Simulation summary

## cobaltic oxide (C2/m)
r2SCAN+U results
formation energy from the elements: -1.11 eV atom⁻¹

## AlIBr2 (P3_112)
DFT-r2SCAN results
formation energy from the elements: -0.92 eV atom⁻¹

## Ga3ZrO6 (P21/c)
DFT-r2SCAN results
formation energy from the elements: -2.47 eV atom⁻¹

## CsMo2Br7 (I4_1/amd)
r2SCAN+U+rVV10 results
formation energy from the elements: -1.09 eV atom⁻¹

## PdB3 (P-3m1)
DFT-r2SCAN results
formation energy from the elements: -0.01 eV atom⁻¹

## La2VO5 (P21/m)
r2SCAN+U results
formation energy from the elements: -3.42 eV atom⁻¹

## ZnSeF6 (P-1)
r2SCAN+rVV10 results
formation energy from the elements: -2.04 eV atom⁻¹

## Fe2AlSb (P3m1)
r2SCAN+rVV10 results
formation energy from the elements: 0.00 eV atom⁻¹